Calculated properties

[r²SCAN] amorphous oxide of In and Zn in the atomic ratio 5:1, In atom (bonded to 5 O; 3.76 Å from the defect) at an O vacancy holding one H (charge -1; as H on metal; the missing O was bonded to 4 In; nearest metals In at 1.9 Å, In at 2.0 Å, In at 2.3 Å, In at 2.9 Å and Zn at 3.7 Å) (remark: such values missed their lab check, which had only other elements; a learned potential made the glass; it may ionize in a larger cell; metals trap two of the electrons, and in HSE06 such forms are almost never as stable as charge +1): ¹¹⁵In quadrupolar coupling constant C_Q = 236 MHz, electric field gradient asymmetry parameter = 0.26
[r²SCAN] amorphous oxide of In and Ga in the atomic ratio 3:1, In atom (bonded to 6 O at 2.09 to 2.33 Å), non-defective cell, melt-quench realization 7 (remark: such values missed their lab check, which had only other elements; a learned potential made the glass; the sign means little, as η is near 1): ¹¹⁵In quadrupolar coupling constant C_Q = 185 MHz, electric field gradient asymmetry parameter = 0.95
[r²SCAN] amorphous In-Zn oxide (In:Zn = 2:1), In atom (bonded to 6 O at 2.14 to 2.42 Å), defect-free, quenched sample 8 (remark: such values missed their lab check, which had only other elements; a learned potential made the glass): ¹¹⁵In quadrupolar coupling constant C_Q = 214 MHz, electric field gradient asymmetry parameter = 0.81
[r²SCAN] amorphous oxide of In and Ga in the atomic ratio 2:1, In atom (bonded to 5 O; to 6 O without the defect; 2.66 Å from the defect) at an O vacancy (charge +2; the missing O was bonded to 4 In; nearest metals In at 2.3 Å, In at 2.3 Å, In at 2.5 Å, In at 2.7 Å and Ga at 3.8 Å) (remark: such values missed their lab check, which had only other elements; a learned potential made the glass): ¹¹⁵In quadrupolar coupling constant C_Q = 397 MHz, electric field gradient asymmetry parameter = 0.22
[HSE06 on r²SCAN geometries] amorphous In-Ga oxide (In:Ga = 1:2), In atom (bonded to 5 O and 1 H; to 6 O without the defect; 1.94 Å from the defect) at an O vacancy holding one H (charge +1; as H on metal; the missing O was bonded to 1 In and 2 Ga; nearest metals Ga at 1.7 Å, In at 2.0 Å, Ga at 2.6 Å, Ga at 3.3 Å and In at 3.4 Å) (remark: such values missed their lab check, which had only other elements; a learned potential made the glass): ¹¹⁵In quadrupolar coupling constant C_Q = -323 MHz
[r²SCAN] non-crystalline In2O3, In atom (bonded to 5 O; 3.55 Å from the defect) at an O vacancy holding one H (charge +1; as H on metal; the missing O was bonded to 4 In; nearest metals In at 2.1 Å, In at 2.1 Å, In at 2.4 Å, In at 2.5 Å and In at 3.5 Å) (remark: such values missed their lab check, which had only other elements; a learned potential made the glass): ¹¹⁵In quadrupolar coupling constant C_Q = 233 MHz, electric field gradient asymmetry parameter = 0.39
[HSE06 on r²SCAN geometries] amorphous oxide of In and Zn in the atomic ratio 1:2, In atom (bonded to 6 O at 2.09 to 2.38 Å), non-defective cell, melt-quench realization 4 (remark: such values missed their lab check, which had only other elements; a learned potential made the glass): ¹¹⁵In quadrupolar coupling constant C_Q = 226 MHz
[r²SCAN] amorphous phase of In-Ga-Zn-O with 2:3:1 cation stoichiometry, In atom (bonded to 5 O and 1 H; to 6 O without the defect; 2.16 Å from the defect) at an O vacancy holding two H (charge +2; as one H on metal and a hydroxyl; the missing O was bonded to 1 In, 2 Ga and 1 Zn; nearest metals Ga at 1.8 Å, Ga at 2.3 Å, In at 2.4 Å, Zn at 2.8 Å and Ga at 3.4 Å) (remark: such values missed their lab check, which had only other elements; a learned potential made the glass): ¹¹⁵In quadrupolar coupling constant C_Q = 267 MHz, electric field gradient asymmetry parameter = 0.20